Simulation summary

compound  symmetry  theory  result
tetragonal Cu2NiO4  I41/a, #88  r2SCAN+U  electron mass (in the ab plane) 5.8 m_e; electron mass (along c) 6.3 m_e
Nb2WMo6  C2/m  r²SCAN  mean Bader basin volume (Nb) 14.3 Å³; mean Bader basin volume (W) 17.9 Å³; mean Bader basin volume (Mo) 16.4 Å³